crystal, system, theory, remark, electric quadrupole coupling constant C_Q of the O-17 nucleus [MHz], quadrupole asymmetry parameter η
amorphous InGaZnO_x (In/Ga/Zn molar ratio 1/3/2), "O atom (bonded to 1 In, 2 Ga and 1 Zn; 2.39 Å from the defect) at interstitial H (charge -1; as a hydroxyl; nearest metals Ga at 2.4 Å, Ga at 2.7 Å, Ga at 2.7 Å, In at 2.7 Å and In at 2.8 Å)", r2SCAN, "such values missed their lab check; a learned potential made the glass; metals trap two of the electrons, and in HSE06 such forms are almost never as stable as charge +1", -1.88, 0.65